{"compound": "gas-phase ion-pair formation e⁻ + Ir(Me-amd)(C2H4)2 → Ir(C2H4)2⁺ + Me-amd⁻ + e⁻", "system": "Me-amd: N,N'-dimethylacetamidinato", "method": "ωB97M-V//ωB97X-D3(BJ)", "remark": "not checked against measurements; a ground state's spin is unsure", "thermochemical threshold energy at 0 K [eV]": 9.32}
{"compound": "gas-phase ion-pair formation e⁻ + RhCp(CO)(CNMe) → Rh(CO)(CNMe)⁺ + Cp⁻ + e⁻", "system": "CNMe: methyl isocyanide", "method": "r2SCAN-D4//ωB97X-D3(BJ)", "remark": "not checked against measurements; a ground state's spin is unsure", "thermochemical threshold energy at 0 K [eV]": 8.82}